Simulation summary

| Compound | Space group | System | Theory | Remark | Result |
|---|---|---|---|---|---|
| InP (indium phosphide) | No. 216 | interstitial helium at a coherent (111) twin boundary, rotational twin, charge state 0 | HSE06 on r2SCAN geometries (VASP) | not checked against measurements | minimum segregation energy over the fault sites (E_seg < 0 when bound) -0.190 eV |
| gaseous YEt2(NH2) | - | name: amidodiethylyttrium | ωB97M-V//ωB97X-D3(BJ) | - | C 2p weight in the hole orbital created by vertical ionization 70 %; Y 4d weight in the hole orbital created by vertical ionization 12 %; H 1s weight in the hole orbital created by vertical ionization 8 %; C 2s weight in the hole orbital created by vertical ionization 5 %; weight of the vertical-ionisation hole orbital outside the span of the occupied free-atom shells 4 %; RMS radius of the orbital vacated by vertical ionization 2.2 Å |
| alpha-quartz SiO2 | P3221 | Cd on Si's site, charge +1, spin 3/2, about C1 symmetry, nucleus: Si with 4 O at 1.60 to 1.67 Å, 1.67 Å from the atom with the most spin | hybrid DFT (HSE06) | a lower, rearranged state exists; the isotropic part lacks core polarization | weakest principal silicon-29 hyperfine coupling 10.5 MHz; ²⁹Si hyperfine parameter A2 (principal values ordered by magnitude) 11.3 MHz; silicon-29 hyperfine interaction along the principal axis of strongest coupling 12.3 MHz |
| 2H-WS2 (P63/mmc) with Te on 1% of the S sites (3.7×10²⁰ cm⁻³) | - | bulk layered crystal, periodic array of neutral dopants, at the undoped r2SCAN+rVV10 lattice, no spin-orbit coupling | TASK on r2SCAN+rVV10 geometries | the same calculation in HSE06 missed its lab check | calculated doping-induced band gap change between the host-like band edges -0.020 eV |
| Ni at the Ru(0001)/TiN(001) coincidence interface | - | solute substitution for Ru at a distance of 1.1 Å from the interface plane, one solute per 1.01 nm², 16:11 surface-cell coincidence, 4.3° rotation, strain on TiN 3.1% and -0.2% | DFT (r2SCAN) | not checked against measurements; an idealized interface, with no sites tried inside the TiN | segregation energy relative to a substitutional site in bulk Ru (negative = favorable segregation) -0.64 eV |
| amorphous In-Zn-O with In:Zn = 1:5 | - | O atom (bonded to 1 In and 3 Zn; 3.47 Å from the defect) at interstitial H (charge +1; as a hydroxyl; nearest metals Zn at 2.4 Å, Zn at 2.4 Å, Zn at 2.5 Å, Zn at 2.6 Å and Zn at 2.7 Å) | DFT (r2SCAN) | not checked against measurements; a learned potential made the glass; includes a lasting rearrangement of the glass; without the cell's charged background, about 0.2 eV higher per unit of positive charge; with the core hole its sign may differ | initial-state oxygen 1s core-electron binding energy minus its mean value in the film without defects 0.37 eV; initial-state O 1s core-level binding energy shift relative to the same atom in the defect-free structure 0.40 eV |
| NiAl (nickel monoaluminide) | No. 221 | beryllium-for-nickel substitution (Be(Ni)) | PBEsol on r2SCAN geometries | not checked against measurements | Be impurity formation energy, referenced to bulk Be and bulk Ni 1.39 eV |
| SiH₂I₂ adsorbed on the Cp-precovered, Ni/Si-terminated NiSi(111) surface (1.9 Cp/nm²) | - | supercell area of 1.54 nm² | optB88-vdW//rev-vdW-DF2 | the same calculation in rev-vdW-DF2 missed its lab check on clean surfaces; an adsorbed state may be short-lived | adsorption energy E_ads (negative = bound) -0.79 eV |
| AlN (aluminum nitride) | - | calcium-for-aluminum substitution next to hydrogen in an interstitial position (Ca(Al)–Hᵢ), M_tot = 1 μ_B at q = -1, M_tot = 0 μ_B at q = -2 | r2SCAN + one-dimensional multiphonon theory with HSE06 coupling | one charge is never the lowest (negative U); the pair isn't bound at some charges; such values missed their lab check badly, and real capture can be far faster | electron trapping cross-section at room temperature, direct multiphonon mechanism, trap charge -1 before capture 1.9e-19 cm² |
| CH₃/monoclinic HfO₂(1̄11) adsorption system, bare surface | - | molecular adsorbate, areal density 0.76 nm⁻² | r2SCAN+rVV10 | not checked against measurements | adsorption energy (negative if bound) -0.52 eV |
| gaseous Mg(OH)(dmap) | - | name: (1-dimethylamino-2-propoxo)(hydroxo)magnesium | ωB97X-D3(BJ) | - | shortest center-to-ligand Mg-O distance 1.807 Å; longest Mg(center)–O(ligand) distance 1.861 Å; Mg–N separation 2.139 Å; N-Mg-O bond angle (min.) 87 degrees; largest nitrogen–magnesium–oxygen bond angle 113 degrees; θ(O–Mg–O) 160 degrees |
| bare rutile SnO2(110) | - | surface Sn atom (bonded to 5 O, and to O of the adsorbate; 1.4 Å below the adsorbate-free surface's top heavy atom; one of 2 alike) beside reacted acetylacetone (enol) (split into C5H7O2 (on Sn) and H (on O)), coverage 0.78 per nm² | r2SCAN on r2SCAN+rVV10 geometries | other products may be lower | ground-state q_Bader(Sn) 2.59 e; final-state Bader charge of Sn, including the core-hole charge 2.89 e |
| zinc-blende ZnS | F-43m | interstitial Ag, in the lowest form on its migration path | hybrid DFT (HSE06) | a rival form or path lies close; not checked against measurements | relaxation volume for q = +1, EF at the VBM 19.3 Å³; Ω_rel for q = +1 with EF at the conduction-band minimum 29.4 Å³ |
| wurtzite-type Zn₀.₆₇Mg₀.₃₃O(0001) capacitor with Hf-terminated HfN(111) electrodes at zero bias | - | t = 8 cation layers, cation-ordered alloy (minority species in zigzag chains), HfN (B1) strained to lattice-match the film, monodomain state | r2SCAN+rVV10 | the same calculation in HSE06 missed its lab check; an interface reacted; carriers spilled into the film in r2SCAN+rVV10, so barriers and fields reflect a pinned band edge, not the interface | electron SBH at the interface on the tail side of the polarization vector -0.14 eV; electron Schottky barrier height with polarization pointing toward the interface -1.02 eV; p-type SBH (polarization away from the interface) 2.29 eV; Schottky barrier for holes ΦBp (P toward the contact) 3.18 eV |
| the reaction CO2* → CO* + O* on Si-terminated tetragonal WSi2(112) precovered with 12.9 O per nm² | - | 1.24 nm² cell | RPBE//rev-vdW-DF2 | the surface itself rearranges; the layer rearranges into a higher form than its reference, and a lower one may exist; may include a further rebuilding of the surface; the reactant is unbound in this method, so this means little | activation energy from the adsorbed reactant 1.26 eV |
| H₂O* + I* → HI* + OH* step on Al-terminated ZrAl₃(110) with the D0₂₃ structure | - | - | harmonic transition-state theory on r2SCAN+rVV10//rev-vdW-DF2 | the same calculation in rev-vdW-DF2 missed its lab check on barriers | base-10 logarithm of the per-site forward rate constant in s⁻¹ at 200 °C and unit coverages 4.3; base-10 logarithm of the per-site forward rate constant in s⁻¹ at 300 °C and unit coverages 5.6; base-10 logarithm of the per-site forward rate constant in s⁻¹ at 400 °C and unit coverages 6.6; log10 of the reverse rate constant in s⁻¹ at 300 °C, per site at unit coverages 10.0 |
| PtAl₂ (platinum dialuminide) | No. 225 | fluorine diffusing interstitially | r2SCAN + harmonic transition-state theory | not checked against measurements; the lowest interstitial has a host atom off its site, which may take a high barrier to reach; in the undisturbed crystal it would dissolve less, bind to vacancies more strongly and perhaps move faster; an unconverged hop may be higher; reaching this path from the most stable site may cost more | log10 of the diffusion coefficient in m²/s at 100 °C -19.5; log10 of the diffusion coefficient in m²/s at 400 °C -14.1; log10 of the diffusion coefficient in m²/s at 800 °C -11.6; effective activation energy of diffusivity, −kB d(ln D)/d(1/T), at 400 °C 0.89 eV |
| half-monolayer (2×1) phase of O in triply coordinated sites on W(110) | - | surface W atom (bonded to 10 W, and to F of the adsorbate; 1.2 Å below the adsorbate-free surface's top heavy atom) beside reacted MoF6 (split into F5Mo (on O and W) and F (on W)), areal coverage of 0.88 per square nanometer | r2SCAN+rVV10 | other products may be lower | length of the shortest tungsten–tungsten bond 2.58 Å; longest W-W bond distance 3.29 Å; surface–adsorbate W–F bond length 2.12 Å |
| diamond-cubic Ge | Fd-3m | interstitial Ti, at the measured lattice, charge +1, spin 3/2, about Td symmetry, nucleus: Ge with 4 Ge at 2.45 Å, 8.49 Å from the atom with the most spin, mean of 12 alike | DD-PBE0 on HSE06 geometries | the isotropic part lacks core polarization | isotropic hyperfine coupling A_iso of the ⁷³Ge nucleus -0.56 MHz; ⁷³Ge axial hyperfine parameter b (defined by A∥ = a + 2b) 0.00 MHz |
| the reactant complex of the gas-phase protolysis MoO(OH)Cl3 + H2O → MoO(OH)2Cl2 + HCl | - | singlet | PW6B95-D3(BJ)//ωB97X-D3(BJ) | not checked against measurements | enthalpy change from the free reactants at 298 K -59.7 kJ mol⁻¹ |
| Si₂Cl₆ on a chlorinated rutile TiO₂(110) slab with 2.6 terminal and 2.6 bridging Cl per square nanometre | - | molecular adsorbate, areal density 0.87 nm⁻² | r2SCAN+rVV10 | not checked against measurements; depends on the slab's thickness | adsorption energy (negative if bound) -0.67 eV |
| monoclinic gallium oxide | - | beryllium-for-gallium substitution next to a titanium-for-gallium substitution (Be(Ga)–Ti(Ga)), charge 0, on the Ga site with 4 O at 1.84 to 1.87 Å and the Ga site with 6 O at 1.94 to 2.08 Å, atom: O with 1 Ti at 1.81 Å, 1 Be at 1.87 Å and 1 Ga at 2.03 Å, 1.8 Å from the defect | HSE06 ΔSCF on r2SCAN geometries | such values missed their lab check | O 1s XPS chemical shift vs. the equivalent site in the defect-free crystal -0.11 eV; ΔEB(O 1s) relative to the perfect-crystal O site average -0.35 eV |
| amorphous HfO2 between Ti3AlC(001) electrodes | - | Hf atom (bonded to 1 N at 2.04 Å and 5 O at 2.06 to 2.39 Å; bonded to the added N; 2.8 Å into the amorphous HfO2 from the electrode's outer plane) at N on O's site (1.6 Å into the amorphous HfO2 from the electrode's outer plane) in a stack | PBEsol ΔSCF on r2SCAN geometries | atoms' shifts narrowly missed their lab check; one small model of the interface; the stack's own moments are left out; without the defect, a final state screened by an electron from the metal, up to 1 eV under the poorly screened one; the frozen core made Hf's shifts 21% too large in test molecules | XPS binding-energy shift of Hf 4f from the same atom's defect-free value -0.42 eV; Hf 4f binding-energy shift excluding final-state screening, vs. the same atom with no defect -0.52 eV; contribution of final-state screening to the hafnium 4f XPS shift compared with the same atom without the defect 0.10 eV |
| the aqueous cleavage of the Si-H bond of Si(SiH3)F2-H (a cluster model of silicon) by F⁻ with NH4⁺ | - | 3 further explicit waters, etchant at 1 mol/L, its parts already together, associative path | LC-ωPBE-D3(BJ)/SMD//B3LYP-D4 | this method missed its lab check | Gibbs free energy of activation ΔG‡ at 25 °C for the greatest climb from the reactants or any previously reached minimum (whether or not on the path) 88.4 kJ mol⁻¹; base-10 logarithm of the per-bond Eyring rate in s⁻¹ at 25 °C and a pre-associated etchant concentration of 1 mol L⁻¹ -2.7 |
| ScAl | No. 221 | tin diffusion by exchange with a vacancy, replacing aluminum, with an aluminum-site vacancy as its partner | PBEsol on r2SCAN geometries | the same calculation in r2SCAN missed its lab check; the whole cell distorts, so it may depend on the cell's size; an upper bound | Ea for diffusion at constant cv 2.38 eV |
| amorphous Ga-Zn oxide (Ga:Zn = 2:1) | - | O atom (neighbours Ga at 1.90 Å (which has 4 O), Ga at 1.90 Å (4 O), Ga at 2.01 Å (5 O), Zn at 2.22 Å (5 O); 2.72 Å from the defect) at an O vacancy (charge +2; the missing O was bonded to 2 Ga and 1 Zn; nearest metals Zn at 2.4 Å, Ga at 2.5 Å, Ga at 2.8 Å, Ga at 2.9 Å and Zn at 3.3 Å) | HSE06 ΔSCF on r2SCAN geometries | not checked against measurements; a learned potential made the glass; without the cell's charged background, about 0.2 eV higher per unit of positive charge | O 1s core-level binding energy shift relative to the O average in the defect-free film 0.61 eV |
| In-Ga-Zn oxide (amorphous, 2:1:3 metal atomic ratio) | - | Zn atom (bonded to 4 O; 3.63 Å from the defect) at an O vacancy (charge +2; the missing O was bonded to 2 In and 1 Zn; nearest metals In at 2.3 Å, In at 2.5 Å, Zn at 2.8 Å, Ga at 2.9 Å and Ga at 3.0 Å) | LAK on r2SCAN geometries | such values missed their lab check; a learned potential made the glass | C_Q(⁶⁷Zn) 19.0 MHz |
| p-OSG (SiCOH) with 2 CH3 per 3 Si (cell composition Si₂₇C₁₈O₄₅H₅₄) | - | reaction Si-CH3 + CH3OH → Si-OCH3 + CH4 of one molecule with one Si-CH3 bond, a single typical 1.84 Å bond between the attacked Si (bound to 3 O, 1 C) and the leaving C (bound to 3 H, 1 Si, angles to the bond 111°, 111°, 111°) | PBE0-D3(BJ) on r2SCAN+rVV10 geometries | the glass is a bond-switching model | calculated zone-centre energy gap of the cell prior to the molecule's arrival 7.77 eV; calculated reactant-state energy gap of the cell at the Gamma point (molecule alongside) 6.78 eV; calculated Eg (Γ point, TS) 6.65 eV; calculated product-state energy gap of the cell at the Gamma point 7.49 eV |
| clean Pd(111) | - | O atom (bonded to C, and to Pd of the surface; accepting an H bond from O) of intact adsorbed acetylacetone (enol), areal coverage of 0.95 per square nanometer | RPBE ΔSCF on r2SCAN+rVV10 geometries | not checked against measurements | core-level O 1s binding-energy shift (relative to O bonded to C in gaseous Hacac, after adding the adsorbate-free surface's work function) -1.77 eV |
| alpha-Al2O3 | R-3c | Ge on Al's site next to La on Al's site, charge 0, spin 1/2, about C1 symmetry | DD-PBE0 on HSE06 geometries | this charge is never the stable one | sum of Al atomic spin populations 0.01 electrons; sum of Ge atomic spin populations 0.41 electrons; sum of La atomic spin populations 0.00 electrons; sum of O atomic spin populations 0.58 electrons |
| RuAl (ruthenium aluminide) | No. 221 | random distribution of Ta on the Al sublattice, 6.1 defects per 100 lattice sites, i.e. 12% of the Al sublattice, static lattice, directionally averaged | r2SCAN + Kubo-Greenwood on PBEsol geometries | - | residual resistivity ρ0 24.7 μΩ cm; residual resistivity per unit defect concentration 4.0 μΩ cm per % of sites |
| ordered Mg₀.₂₅Zn₀.₇₅Se | No. 215 | carbon in an interstitial position (Cᵢ), chemically ordered alloy | DFT (r2SCAN) | the spin is unsure; a lower state may be missing | μ_C in the PAW sphere at defect charge state q = -1 0.31 μB |